{"formula": "(110) surface of silicon with every outermost atom terminated by a single hydrogen atom", "case": "etch step (*Si)SiF3 + HF(g) → *SiH + SiF4(g) (HF breaking the last Si-Si back bond; once the site has reacted with 2 HF), 1.25 nm² slab model", "xc": "HSE06-D3(BJ)//r²SCAN+rVV10", "remark": "not checked against measurements", "adsorption energy before reaction (negative if bound) [eV]": -0.18}
{"formula": "α-cristobalite SiO2(101) with 4.9 single silanols per nm²", "case": "etch step (*NH)(*O)2SiF + HCl(g) → (*O)2SiClF···*NH2 (HCl adding across the Si-N back bond; NH in place of one of the site's O neighbours), 1.63 nm² cell", "xc": "ωB97M-V//r²SCAN+rVV10", "remark": "not checked against measurements", "adsorption energy before reaction (negative if bound) [eV]": -0.32, "reaction energy (from the separated reactants to the product) [eV]": 0.34, "reaction energy (from the separated reactants to the product, at the best site found) [eV]": 0.09}